{"compound": "a-InGaZnO4 (cooling rate 270 K/ps)", "system": "O atom (bonded to 1 In, 1 Ga and 1 Zn at 1.83 to 2.04 Å), melt-quench model no. 5, without defects", "method": "r²SCAN", "remark": "such values missed their lab check; a learned potential made the glass", "¹⁷O quadrupole coupling constant (C_Q) [MHz]": 4.80, "asymmetry η_Q of the quadrupole coupling tensor": 0.40}